Simulation summary

At the r²SCAN+D3(BJ) level, HgGaCl4 (mercury gallium chloride) [P-1] (uniaxial strain ∥ [100]: -1.2%) shows a volume of 26.6 Å³/atom.